DFT results

Task: estimate the HSE06 result for a near-interface As dangling-bond trap with Al, Ga and In back bonds (one of each) for Al$_{2}$O$_{3}$ on As-terminated In$_{0.5}$Ga$_{0.5}$As(001) (1.1 Å into the In0.5Ga0.5As from interface 1, the upper As-terminated (001) face of In0.5Ga0.5As against Al2O3, total charge +1, reaction: As-H → bare As + H in a nearby bond) (remark: one path at one site in one model; the bonds that change differ from those named; may include a change elsewhere in the stack; not checked against measurements).
Answer: reverse barrier 0.69 eV

Q: What does B2GP-PLYP-D3(BJ)//ωB97X-D3(BJ) give for the loss of OH from Ge(OH)$_{3}$ to give Ge(OH)$_{2}$ in the gas phase (remark: not checked against measurements)?
A: The bond dissociation energy at 0 K is 2.07 eV.

Task: estimate the transition-state theory on HSE06-D3(BJ)//r2SCAN+rVV10 result for the etch step H2O2(g) → H2O (near the surface, with no covalent bond to it) + O (on its neighbour Si and the site's own Si), with the surface's Si-Si (the named bond) parted (the first reaction of H2O2 near the Si-Si back bond of (*Si)3SiH) on Si(111):H with one H per top Si (1.15 nm² slab cell) (remark: r2SCAN+rVV10 missed its lab check on barriers; a structure isn't fully relaxed; another bond may react more easily).
Answer: log10 of the rate of crossing the barrier in s⁻¹ (from the gas at 1 Torr, per free site, 25 °C) -18.2, log10 of the rate of crossing the barrier in s⁻¹ (from the gas at 1 Torr, per free site, 250 °C) -9.3, log10 of the rate of crossing the barrier in s⁻¹ (from the gas at 1 Torr, per free site, 600 °C) -4.4 and log10 of the rate constant of crossing the barrier in s⁻¹ (from the adsorbed state, 25 °C) -10.5

Q: What does HSE06 (partly with r2SCAN force constants) + T-matrix and Boltzmann transport give for the Ca$_{Si}$ defect in 3C-SiC (q = -1, S = 1/2, no scattering by free electrons or holes) (remark: the same calculation in r2SCAN missed its lab check on dopants that give free carriers; the defect's scattering is probably a little low; leaves out scattering by the defect's spin or reorientation; may not be converged in the phonon mesh; rough, as it's largely extrapolated to long waves; from a small supercell, whose images affect the defect strongly)?
A: The lattice thermal conductivity at 300 K (1e21 defects/cm³) is 85.8 W/(m K).